| crystal | space group | system | lab value | theory | remark | result |
|---|---|---|---|---|---|---|
| Al4Ca | I4/mmm, no. 139 | jump of one matrix aluminum atom into an adjacent vacant aluminum site, 4d → 4e migration path between Al sites, jump distance 2.65 Å, fractional jump vector (0, 0.5, 0.14) | - | RPBE | not checked against measurements | migration energy Em 0.13 eV; reverse barrier height Eb(reverse) 0.02 eV |
| P42/nmc Hf0.5Zr0.5O2 containing 6.25 cation% Gd, 3.12 cation% Si and compensating vacancies on 1.56% of O sites | - | fully relaxed Zr15Hf14Gd2SiO63 supercell, one special quasi-random structure | - | r2SCAN+rVV10 | this method missed its lab check | energy difference from the polar Pca2_1 phase, E − E(Pca2_1) -17.7 meV per formula unit |
| an isolated pair of neutral Rb and Ir atoms | - | lowest electronic state found, the interaction energy over the bare nuclei's repulsion | - | scalar-relativistic r2SCAN | not checked against measurements; lacks spin-orbit coupling, which matters here | screening function χ at an internuclear separation of 1.8 Å 0.000167; screening function χ at an internuclear separation of 2 Å 3.44e-05; screening function χ at an internuclear separation of 2.2 Å -4.6e-05; screening function χ at an internuclear separation of 2.4 Å -9.13e-05 |
| wurtzite GaN | P63mc | Pt on Ga's site, in its lowest form at each charge | - | hybrid DFT (HSE06) | not checked against measurements | donor level (+1/0) above Ev 1.03 eV; pressure coefficient of the (+1/0) transition level relative to the valence band maximum 4 meV/GPa; linear pressure coefficient of E_CBM − ε(+1/0) 34 meV/GPa |
| Dy-doped polar orthorhombic Hf0.5Zr0.5O2 (Pca2₁) with Dy on 6.25% of cation sites and charge-compensating vacancies on 1.56% of O sites | - | zero stress, single Hf15Zr15Dy2O63 SQS, homogeneous polarization switching via the tetragonal phase | - | DFT-LDA | the same calculation in r2SCAN+rVV10 missed its lab check; real films switch at far lower fields | Ec,int from the path's maximum slope, forward direction 9.6 MV/cm; intrinsic coercive field for backward switching, from the steepest slope of the energy path 7.8 MV/cm |
| monoclinic ZrO2 | P21/c, no. 14 | F–H complex (F_i–H_i), q = 0 | - | DFT (r2SCAN) | such values missed their lab check, which had only other elements | ΔEB(Zr 3d) w.r.t. perfect bulk (initial-state approx., 1 atom, 1.9 Å from defect center) 0.20 eV; ΔEB(Zr 3d) w.r.t. perfect bulk (initial-state approx., 1 atom, 2.1 Å from defect center) 0.33 eV; ΔEB(Zr 3d) w.r.t. perfect bulk (initial-state approx., 1 atom, 2.5 Å from defect center) 0.20 eV; ΔEB(Zr 3d) w.r.t. perfect bulk (initial-state approx., 1 atom, 3.7 Å from defect center) 0.29 eV; ΔEB(Zr 3d) w.r.t. perfect bulk (initial-state approx., 1 atom, 4.0 Å from defect center) -0.01 eV |
| substrate-free alpha-Al2O3 film (R-3c corundum) with (0001) orientation and 8 layers of cations | - | indexed with a = 4.8 Å, b = 4.8 Å, c = 13.0 Å, O adatoms in a peroxo configuration, 1 per 20 Å² cell on each face | - | r2SCAN+rVV10 | not checked against measurements | γ_surf (mean of both faces, relative to the crystal and free O2 at 0 K) 2.75 J/m^2; E − E(bulk R-3c corundum + free O2) at 0 K 419.4 meV per cation; ΔE per O added as peroxide (from bare film + O2, ΔE < 0 favourable) 0.733 eV; absolute vacuum-level difference between the two surfaces 0.00 eV; change in ionization potential relative to the bare film (from the bulk VBM, averaged over both surfaces) 0.82 eV |
| silicon oxidation by aqueous H2O2 in the cluster approximation (Si-Si bond of Si(SiH3)3-SiH3) | - | 1 M etchant, +3 explicit H2O, multi-step oxidation | - | ωB97M-V/C-PCM//B3LYP-D4 | this method missed its lab check | ΔGRC relative to isolated reactants (T = 25 °C) 37.7 kJ mol⁻¹; Gibbs energy change on forming the intermediate (bond not yet broken) from the isolated reactants at 25 °C 112.3 kJ mol⁻¹; Gibbs energy at 25 °C of the second activated complex (formation of Si–O, scission of Si–Si and O–O, transfer of hydrogen) taking the separated reactants as zero 140.7 kJ mol⁻¹; Gibbs free energy change from the separated reactants to the product complex at 25 °C -435.0 kJ mol⁻¹ |
| Si3N4/Al0.25Ga0.75N structure with polar interfaces | - | N atom (bonded to 1 Si at 1.91 Å and 3 Ga at 1.97 to 2.17 Å; 5.1 Å from the defect's centre; 0.6 Å into the Al0.25Ga0.75N from the interface at the N face (000-1) of Al0.25Ga0.75N) at an N vacancy (charge +3; 2.3 Å into the amorphous Si3N4 from the interface at the N face (000-1) of Al0.25Ga0.75N) in a stack | - | HSE06 ΔSCF | atoms' shifts narrowly missed their lab check; one small model of the interface; includes a wider rearrangement of the stack | N 1s XPS peak shift towards higher binding energy from the mean peak position inside defect-free Al0.25Ga0.75N 1.40 eV |
| C11b Hf2Cu | - | - | a = 3.17, c = 11.133 Å (MoSi2 type) | DFT (r2SCAN) | - | cell parameter a 3.159 Å; c-axis lattice parameter 11.143 Å |
| InGaZnO4 (amorphous, low density, 5.53 g/cm³) | - | Zn atom (bonded to 4 O; 2.48 Å from the defect) at interstitial H (charge -1; as a hydroxyl; nearest metals Zn at 2.5 Å, Zn at 2.5 Å, Zn at 2.7 Å, Zn at 3.2 Å and Zn at 3.6 Å) | - | HSE06 on r2SCAN geometries | such values missed their lab check; a learned potential made the glass; it may ionize in a larger cell; metals trap two of the electrons, and in HSE06 such forms are almost never as stable as charge +1; includes a lasting rearrangement of the glass | ⁶⁷Zn quadrupolar coupling constant C_Q 10.5 MHz |
| 3C-SiC | - | Ga on the C site, q = -1, no scattering by free electrons or holes | - | r2SCAN + T-matrix and Boltzmann transport | this method missed its lab check on dopants that give free carriers; the defect's scattering is probably a little low; may not be converged in the phonon mesh | defect density required to reduce the lattice thermal conductivity by 10% at 300 K 2.3e+18 cm^-3; defect density required to reduce the lattice thermal conductivity by 50% at 300 K 5.8e+19 cm^-3 |
| orthorhombic WB | - | - | - | DFT (PBEsol) | not checked against measurements | Sharvin conductance per unit area through the (111) plane 1.08 ×10¹⁵ S/m²; average Sharvin conductance per unit area over all plane orientations 1.08 ×10¹⁵ S/m² |
| diamond-cubic Ge | - | substitutional As impurity, optimal growth conditions for doping, As at -0.12 eV and Ge at 0 eV on a chemical-potential scale where the pure elements are 0 | - | r2SCAN with HSE06 band edges | an unsure finite-size correction; not checked against measurements | formation energy in the +1 charge state with the Fermi level at the valence band maximum 0.18 eV; formation energy in the -1 charge state with the Fermi level at the valence band maximum 2.29 eV; formation energy ΔEf with the Fermi level at the center of the bandgap 0.56 eV |
| adsorbate-free Cu(111) paired with hydroxylated monoclinic-phase ZrO2(-111) bearing 4.5 bridging OH per square nanometre | - | initial uptake of HfCl4 after the inhibitor bis(dimethylamino)dimethylsilane (100 Pa; a full layer wherever it stays), precursor partial pressure 10 Pa | - | transition-state theory on r2SCAN+rVV10 (no better than guessing on published processes) | this method missed its lab check on sticking probabilities; first steps on ideal surfaces, not a film's selectivity; the limits are for a further step that takes 1 s or no time; this approach missed its lab check on selectivity; uptake on ZrO2 is rough | lower bound on log10 of the ratio of uptake rates, Cu(111) to ZrO2, at 150 °C 28.7; lower bound on log10 of the ratio of uptake rates, Cu(111) to ZrO2, at 250 °C 20.9; upper bound on log10 of the uptake-rate ratio, Cu(111) to ZrO2, at 150 °C 31.7; upper bound on log10 of the uptake-rate ratio, Cu(111) to ZrO2, at 250 °C 26.5 |
| adsorbed Co(CO)3(NO) on the clean (001) surface of C54-TiSi2 | - | adsorbed as the whole molecule, 0.64 per square nanometre | - | r2SCAN+rVV10 | partly dissociated, with a bond stretched by over 18%; the thin slab distorts; the surface is metastable, as it has a lower form; at best metastable, as a reacted form is lower in r2SCAN+rVV10 | shortest N_ads–Si_surf bond distance 1.76 Å; largest Δr(Co–N) upon adsorption 0.406 Å; largest Δr(N–O) upon adsorption 0.344 Å; largest Δr(C–O) upon adsorption 0.098 Å |